CuHf₄N₃ [No. 166] by Meep, on r²SCAN+rVV10 → extinction ratio of the wire-grid polariser at a wavelength of 193 nm 30.3 dB, WGP transmission T (λ = 193 nm) 27 %
Ba2NiZn [R3m] by Meep, on r²SCAN+rVV10 → extinction ratio of the wire-grid polariser at a wavelength of 193 nm 3.7 dB, WGP transmission T (λ = 193 nm) 17 %
MgSb₂Te₄ [No. 166] by Meep, on r²SCAN+rVV10 with the gap of HSE06 → extinction ratio of the wire-grid polariser at a wavelength of 193 nm 11.8 dB, WGP transmission T (λ = 193 nm) 24 %
WRe3 [P-6m2], gap: HSE06, wavelength: 193, period: 100, width: 30, height: 150 by Meep, on r²SCAN → extinction ratio of the wire-grid polariser at a wavelength of 193 nm 21.0 dB, WGP transmission T (λ = 193 nm) 42 %